KYCoCl6 in P312 was studied in r2SCAN, where its highest spin magnetic moment among all atomic sites equals 2.616 μ_B.

Within PBEsol, LaCoZn3 in Pm-3m (under an applied pressure of 15 GPa) (remark: doubtful) is found to have a highest spin magnetic moment among all atomic sites of 0.001 μ_B.